With rev-vdW-DF2, we obtain for CsHI2 [I4/mcm] a calculated direct gap E$_{g}$^dir of 3.79 eV.

Calculations on CsPHF5 [P1] with HSE yield a calculated direct gap E$_{g}$^dir of 9.41 eV.